Simulation summary

When cubic ruthenium diselenide (Pa3̄) is calculated with DFT-r2SCAN, the first moment of the normalized ruthenium partial phonon density of states is 206 cm^-1 and the first moment of the normalized selenium partial phonon density of states is 206 cm^-1.

When alpha-Li₂MnSnS₄ is calculated with DFT-r2SCAN, the first moment of the normalized lithium partial phonon density of states is 321 cm^-1, the first moment of the normalized manganese partial phonon density of states is 161 cm^-1, the first moment of the normalized tin partial phonon density of states is 145 cm^-1 and the first moment of the normalized sulfur partial phonon density of states is 231 cm^-1.

We ran DFT-r2SCAN on monoclinic zirconium nitride fluoride (P2₁/c) and found that its first moment of the normalized zirconium partial phonon density of states is 227 cm^-1, its first moment of the normalized nitrogen partial phonon density of states is 559 cm^-1 and its first moment of the normalized fluorine partial phonon density of states is 262 cm^-1.

We ran DFT-r2SCAN on cubic Nb₃Rh (Pm3̄n) and found that its first moment of the normalized niobium partial phonon density of states is 172 cm^-1 and its first moment of the normalized rhodium partial phonon density of states is 143 cm^-1.

We ran DFT-r2SCAN on tolovkite (IrSbS) and found that its first moment of the normalized iridium partial phonon density of states is 149 cm^-1, its first moment of the normalized antimony partial phonon density of states is 178 cm^-1 and its first moment of the normalized sulfur partial phonon density of states is 310 cm^-1.

We ran DFT-r2SCAN on FeAs2 (Pnnm) and found that its first moment of the normalized iron partial phonon density of states is 273 cm^-1 and its first moment of the normalized arsenic partial phonon density of states is 207 cm^-1.

When trigonal Ba₃Cu₂RuO₉ (P3̄m1) is calculated with DFT-r2SCAN, the first moment of the normalized barium partial phonon density of states is 114 cm^-1, the first moment of the normalized copper partial phonon density of states is 196 cm^-1, the first moment of the normalized ruthenium partial phonon density of states is 246 cm^-1 and the first moment of the normalized oxygen partial phonon density of states is 326 cm^-1.

When orthorhombic YAlTiO₅ (Pbam) is calculated with DFT-r2SCAN, the first moment of the normalized yttrium partial phonon density of states is 182 cm^-1, the first moment of the normalized aluminum partial phonon density of states is 424 cm^-1, the first moment of the normalized titanium partial phonon density of states is 366 cm^-1 and the first moment of the normalized oxygen partial phonon density of states is 467 cm^-1.

When tetragonal FeVSe₂ (P4̄m2) is calculated with r2SCAN+rVV10, the first moment of the normalized iron partial phonon density of states is 192 cm^-1, the first moment of the normalized vanadium partial phonon density of states is 236 cm^-1 and the first moment of the normalized selenium partial phonon density of states is 152 cm^-1.

We ran r2SCAN+U+rVV10 on CsVI3 (P63/mmc) and found that its first moment of the normalized cesium partial phonon density of states is 42 cm^-1, its first moment of the normalized vanadium partial phonon density of states is 176 cm^-1 and its first moment of the normalized iodine partial phonon density of states is 77 cm^-1.

When CaMgCoF6 (P-31c) is calculated with r2SCAN+U, the first moment of the normalized calcium partial phonon density of states is 227 cm^-1, the first moment of the normalized magnesium partial phonon density of states is 352 cm^-1, the first moment of the normalized cobalt partial phonon density of states is 222 cm^-1 and the first moment of the normalized fluorine partial phonon density of states is 288 cm^-1.

We ran DFT-r2SCAN on NaMnAs (P4/nmm) and found that its first moment of the normalized sodium partial phonon density of states is 148 cm^-1, its first moment of the normalized manganese partial phonon density of states is 173 cm^-1 and its first moment of the normalized arsenic partial phonon density of states is 148 cm^-1.

When monoclinic Ni₃GeSe₂S₂ (C2) is calculated with DFT-r2SCAN, the ⟨ωph⟩ is 191 cm^-1, the first-moment Debye temperature is 367 K, the maximum phonon gap width Δω_max is 57 cm^-1, the vibrational energy at 0 K is 35.6 meV per atom and the constant-volume specific heat capacity at 298 K is 0.389 kJ/(kg K).

We ran DFT-r2SCAN on rhombohedral zinc hexafluorosilicate (R3̄) and found that its first moment of the normalized zinc partial phonon density of states is 186 cm^-1, its first moment of the normalized silicon partial phonon density of states is 565 cm^-1 and its first moment of the normalized fluorine partial phonon density of states is 364 cm^-1.

When monoclinic tin(II) metaphosphate (Cc) is calculated with DFT-r2SCAN, the first moment of the normalized tin partial phonon density of states is 112 cm^-1, the first moment of the normalized phosphorus partial phonon density of states is 635 cm^-1 and the first moment of the normalized oxygen partial phonon density of states is 511 cm^-1.

When hexagonal Na₆CoS₄ (P6₃mc) is calculated with DFT-r2SCAN, the first moment of the normalized sodium partial phonon density of states is 161 cm^-1, the first moment of the normalized cobalt partial phonon density of states is 173 cm^-1 and the first moment of the normalized sulfur partial phonon density of states is 199 cm^-1.

When BaPtH4 (Immm) is calculated with DFT-r2SCAN, the first moment of the normalized barium partial phonon density of states is 81 cm^-1, the first moment of the normalized platinum partial phonon density of states is 88 cm^-1 and the first moment of the normalized hydrogen partial phonon density of states is 1126 cm^-1.

We ran DFT-r2SCAN on rhombohedral Sr₂InRh₃O₈ (R3m) and found that its first moment of the normalized strontium partial phonon density of states is 135 cm^-1, its first moment of the normalized indium partial phonon density of states is 170 cm^-1, its first moment of the normalized rhodium partial phonon density of states is 245 cm^-1 and its first moment of the normalized oxygen partial phonon density of states is 448 cm^-1.

We ran DFT-r2SCAN on LaAsO4 (I41/a) and found that its first moment of the normalized lanthanum partial phonon density of states is 135 cm^-1, its first moment of the normalized arsenic partial phonon density of states is 330 cm^-1 and its first moment of the normalized oxygen partial phonon density of states is 444 cm^-1.

When tetragonal Ba₂SrIn₂O₆ (I4/mmm) is calculated with DFT-r2SCAN, the first moment of the normalized barium partial phonon density of states is 97 cm^-1, the first moment of the normalized strontium partial phonon density of states is 140 cm^-1, the first moment of the normalized indium partial phonon density of states is 182 cm^-1 and the first moment of the normalized oxygen partial phonon density of states is 331 cm^-1.

We ran r2SCAN+U on monoclinic Mn₂Pd₃O₈ (C2/m) and found that its first moment of the normalized manganese partial phonon density of states is 187 cm^-1, its first moment of the normalized palladium partial phonon density of states is 266 cm^-1 and its first moment of the normalized oxygen partial phonon density of states is 455 cm^-1.

We ran DFT-r2SCAN on Li2O2 (P-62m) and found that its first moment of the normalized lithium partial phonon density of states is 406 cm^-1 and its first moment of the normalized oxygen partial phonon density of states is 393 cm^-1.

We ran r2SCAN+rVV10 on hexagonal KZnAs (P6₃/mmc) and found that its first moment of the normalized potassium partial phonon density of states is 116 cm^-1, its first moment of the normalized zinc partial phonon density of states is 151 cm^-1 and its first moment of the normalized arsenic partial phonon density of states is 146 cm^-1.

When monoclinic PuH₂CP₂O₆ (C2/m) is calculated with DFT-r2SCAN, the first moment of the normalized plutonium partial phonon density of states is 120 cm^-1, the first moment of the normalized hydrogen partial phonon density of states is 1626 cm^-1, the first moment of the normalized carbon partial phonon density of states is 779 cm^-1, the first moment of the normalized phosphorus partial phonon density of states is 605 cm^-1 and the first moment of the normalized oxygen partial phonon density of states is 490 cm^-1.

We ran DFT-r2SCAN on tetragonal BaRh₂P₂ (I4/mmm) and found that its first moment of the normalized barium partial phonon density of states is 78 cm^-1, its first moment of the normalized rhodium partial phonon density of states is 170 cm^-1 and its first moment of the normalized phosphorus partial phonon density of states is 278 cm^-1.

We ran DFT-r2SCAN on monoclinic thallium tetrafluoroaluminate (C2/c) and found that its first moment of the normalized thallium partial phonon density of states is 47 cm^-1, its first moment of the normalized aluminum partial phonon density of states is 451 cm^-1 and its first moment of the normalized fluorine partial phonon density of states is 314 cm^-1.

When ScFeSi (Pnma) is calculated with DFT-r2SCAN, the first moment of the normalized scandium partial phonon density of states is 220 cm^-1, the first moment of the normalized iron partial phonon density of states is 193 cm^-1 and the first moment of the normalized silicon partial phonon density of states is 307 cm^-1.

When Mg3BN3 (P4/mmm) is calculated with DFT-r2SCAN, the first moment of the normalized magnesium partial phonon density of states is 304 cm^-1, the first moment of the normalized boron partial phonon density of states is 774 cm^-1 and the first moment of the normalized nitrogen partial phonon density of states is 525 cm^-1.

We ran r2SCAN+U on SrMgVF6 (P-31c) and found that its first moment of the normalized strontium partial phonon density of states is 137 cm^-1, its first moment of the normalized magnesium partial phonon density of states is 352 cm^-1, its first moment of the normalized vanadium partial phonon density of states is 265 cm^-1 and its first moment of the normalized fluorine partial phonon density of states is 282 cm^-1.

When triclinic ScPSe₂S₂ (P1̄) is calculated with r2SCAN+rVV10, the first moment of the normalized scandium partial phonon density of states is 198 cm^-1, the first moment of the normalized phosphorus partial phonon density of states is 390 cm^-1, the first moment of the normalized selenium partial phonon density of states is 140 cm^-1 and the first moment of the normalized sulfur partial phonon density of states is 252 cm^-1.

When monoclinic Ba₆Te₃SeS₂ (C2/m) is calculated with r2SCAN+rVV10, the first moment of the normalized barium partial phonon density of states is 84 cm^-1, the first moment of the normalized tellurium partial phonon density of states is 87 cm^-1, the first moment of the normalized selenium partial phonon density of states is 107 cm^-1 and the first moment of the normalized sulfur partial phonon density of states is 161 cm^-1.

We ran DFT-r2SCAN on tetragonal MgP₂ (P4₃2₁2) and found that its first moment of the normalized magnesium partial phonon density of states is 241 cm^-1 and its first moment of the normalized phosphorus partial phonon density of states is 288 cm^-1.